Computed values

1. triclinic CoIr3Sb4P4 (P1): r2SCAN energy of mixing from IrSbP and CoSbP in the P21/c structure 14.94 meV/atom